First-principles data

With r2SCAN, we obtain for Zr on the Mo site in MoN (molybdenum nitride) (space group Pnma) (remark: not checked against measurements; the perfect host can distort, which makes this less sure) a dissolution energy of Zr with elemental bulk Zr and Mo as reference states of -1.86 eV.